Compound	Symmetry	Case	Functional	Result	experiment
CuTa4S8	F-43m	-	r2SCAN	DOS(E_F) (with SOC) 0.52 per eV per atom; cohesive energy per atom with spin-orbit coupling (SOC) 5.50 eV per atom	-
Y₈Sc	I4/mmm, no. 139	-	r2SCAN	shear modulus 22.4 GPa; E-modulus 56.3 GPa; Poisson's ratio 0.26; ρ_calc 4.26 g/cm³; bulk modulus (K) 38.7 GPa; universal anisotropy factor A_U 1.5	-
C₁₆H₁₄N₄S₂	Pc, no. 7	-	r2SCAN+rVV10	shortest C–H distance 1.08 Å; shortest C–N distance 1.33 Å; d_NN(C–C) 1.38 Å; shortest C–S distance 1.76 Å	-
K₃Ta₃Si₂O₁₃	P6̄2m, no. 189	-	r2SCAN	theoretical E_g (direct) 3.59 eV; theoretical fundamental gap including spin–orbit effects 3.55 eV	K3Ta3Si2O13 (phase not stated): band gap = 4.1 eV (powder)
CaMnMo₂O₈	I4̄m2, no. 119	-	r2SCAN+U shifted to the HSE06 gap	refractive index for 589 nm light polarised normal to the c axis 2.02; refractive index along the c axis at 589 nm 2.11	-
Ir₂ZnIn₂	C2/c, no. 15	-	r2SCAN	Drude plasma energy ħΩ_p 3.11 eV; root-mean-square Fermi velocity 4.26 ×10⁵ m/s; resistivity–mean free path product (ρλ) 23.0 ×10⁻¹⁶ Ω m²; smallest intraband plasma frequency 2.39 eV; largest principal value of ω_p 3.46 eV; ρλ product along the best axis 18.6 ×10⁻¹⁶ Ω m²	-
Ni₂Pd₁₃	P1̄, no. 2	-	HSE06	theoretical VBM–CBM gap 0.00 eV	-
Y₂CuGa₅	I4mm, no. 107	-	r2SCAN	electron occupation of the 4d subshell per yttrium atom 2.3; centre of gravity of the occupied Y 4d states with respect to the Fermi energy -2.30 eV; electron occupation of the 3d subshell per copper atom 9.7; centre of gravity of the occupied Cu 3d states with respect to the Fermi energy -3.09 eV; electron occupation of the 4s subshell per gallium atom 1.1; centre of gravity of the occupied Ga 4s states with respect to the Fermi energy -6.23 eV	-
C₁₂H₈N₂O₄S₃	P2₁2₁2, no. 18	-	r2SCAN+rVV10	principal component of the electric field gradient at the nitrogen site -2.31 ×10²¹ V/m²; asymmetry parameter of the electric field gradient at N 0.32; magnitude of the N quadrupole coupling constant 1.14 MHz; highest nuclear quadrupole resonance frequency of nitrogen 0.949 MHz	-
kieserite-type CoSeO₄·H₂O	-	-	r2SCAN+U	average spin moment m_s per Co site including the moments it induces 3 μB	-
Sr₃Sc₂O₅Te	P4/mmm, no. 123	-	r2SCAN shifted to the HSE06 gap	absorption threshold for vertical transitions at α = 1 μm⁻¹ 3.55 eV; theoretical onset energy in excess of the band gap E_g 0.38 eV; absorption threshold for vertical transitions at α = 10 μm⁻¹ 4.56 eV; direct optical absorption coefficient α at λ = 589 nm 0.00 per μm; ideal solar cell efficiency η (thickness L = 0.5 μm, direct absorption) 1.1 %	-
C₆H₄CuN₂O₁₀	C2/c, no. 15	-	r2SCAN+U+rVV10	theoretical VBM–CBM gap 2.07 eV	-
Sr₃Rh₂O₆	R3̄c, no. 167	-	r2SCAN	shortest Rh–O distance 2.03 Å; shortest Sr–O distance 2.50 Å	-
Ag₂SiP₂	I4̄2d, no. 122	-	r2SCAN	principal component of the electric field gradient at the silver site 14.4 ×10²¹ V/m²; asymmetry parameter of the electric field gradient at Ag 0.03; principal component of the electric field gradient at the silicon site 1.91 ×10²¹ V/m²; asymmetry parameter of the electric field gradient at Si 0.00; principal component of the electric field gradient at the phosphorus site -2.91 ×10²¹ V/m²; asymmetry parameter of the electric field gradient at P 0.96	-
YHf₄Ru₅	P4/mmm, no. 123	-	r2SCAN	electron occupation of the 4d subshell per yttrium atom 2.1; centre of gravity of the occupied Y 4d states with respect to the Fermi energy -2.16 eV; electron occupation of the 5d subshell per hafnium atom 2.8; centre of gravity of the occupied Hf 5d states with respect to the Fermi energy -2.79 eV; electron occupation of the 4d subshell per ruthenium atom 7.4; centre of gravity of the occupied Ru 4d states with respect to the Fermi energy -2.43 eV	-
BaCa₂Mg	P4mm, no. 99	-	r2SCAN	Drude plasma energy ħΩ_p 2.62 eV; root-mean-square Fermi velocity 3.47 ×10⁵ m/s; resistivity–mean free path product (ρλ) 27.3 ×10⁻¹⁶ Ω m²; smallest intraband plasma frequency 2.09 eV; largest principal value of ω_p 2.85 eV; ρλ product along the best axis 24.7 ×10⁻¹⁶ Ω m²	-
K₂PbNp₃S₈	R3m, no. 160	-	r2SCAN+rVV10	electron density-of-states effective mass 7.5 mₑ; effective density of states in the conduction band at 300 K 5.1e+20 per cm³; ΔE to next CB (same spin) 0.02 eV; m_h* 18 mₑ; hole density-of-states effective mass 7.5 mₑ; effective valence band density of states (300 K) 5.2e+20 per cm³	-
LaFeGa₄	Pmma, no. 51	-	r2SCAN	elastic constant C44 53.9 GPa; elastic constant C55 31.6 GPa; elastic constant C66 67.0 GPa	-
Cr₂AsO₆	P4₂/mnm, no. 136	-	r2SCAN+U	m(Cr) 2.15 μB	-
Cu₅Au₂Ga	I4/mmm, no. 139	-	r2SCAN	mean Bader effective charge Q_B of Cu 0.12 e; mean Bader effective charge Q_B of Au -0.44 e; mean Bader effective charge Q_B of Ga 0.30 e	-
CeFe2F8	Cm	-	r2SCAN+U	electron occupation of the 2p subshell per fluorine atom 5.6; normalized first moment of the occupied F 2p projected density of states about the VBM -5.58 eV	-
Mn₄InGaC₂	P6̄m2, no. 187	-	r2SCAN	real relative permittivity (n² − k²) at 633 nm 6.2; dielectric loss factor ε″ at 633 nm wavelength 25	-
FeAu2ScO6	C2/c	-	r2SCAN+U	cell volume per atom 12.3 Å^3/atom	-
Rb₃Hg₂Cl₇	I4/mmm, no. 139	-	r2SCAN+rVV10 shifted to the HSE06 gap	theoretical onset energy in excess of the band gap E_g 1.40 eV; absorption threshold for vertical transitions at α = 10 μm⁻¹ 3.49 eV; direct optical absorption coefficient α at λ = 589 nm 0.00 per μm; ideal solar cell efficiency η (thickness L = 0.5 μm, direct absorption) 2.1 %	-
Bi₆CoO₈(SO₄)₂	C2, no. 5	-	r2SCAN+U	ΔE_f -1.53 eV per atom	-
LiY₂AgTe₄	P2/m, no. 10	-	r2SCAN+rVV10 shifted to the HSE06 gap	theoretical onset energy in excess of the band gap E_g 0.80 eV; absorption threshold for vertical transitions at α = 10 μm⁻¹ 2.57 eV; direct optical absorption coefficient α at λ = 589 nm 0.42 per μm; ideal solar cell efficiency η (thickness L = 0.5 μm, direct absorption) 12.5 %	-
YCoSi₂	Cmcm, no. 63	-	r2SCAN	R(450 nm) 40 %; R(550 nm) 39 %; R(633 nm) 42 %; R(650 nm) 44 %	-
Sn₃As	Pmm2, no. 25	tin-119 Mössbauer spectra	r2SCAN+rVV10	mean IS (vs. CaSnO₃ or SnO₂) 2.42 mm/s	-
TiAu₄	I4/m, no. 87	-	HSE06	theoretical VBM–CBM gap 0.00 eV	-
Ru4RhPt	C2/m	-	r2SCAN	average atomic basin volume of ruthenium from Bader analysis 13.4 Å^3; average atomic basin volume of rhodium from Bader analysis 13.8 Å^3; average atomic basin volume of platinum from Bader analysis 15.8 Å^3	-
ScTiRuRh	P4mm, no. 99	-	r2SCAN	principal component of the electric field gradient at the rhodium site -3.19 ×10²¹ V/m²; asymmetry parameter of the electric field gradient at Rh 0.00	-
Sr₂IrZn₃Sn₄	P4̄m2, no. 115	-	r2SCAN	electron occupation of the 5p subshell per tin atom 3.4; centre of gravity of the occupied Sn 5p states with respect to the Fermi energy -3.00 eV	-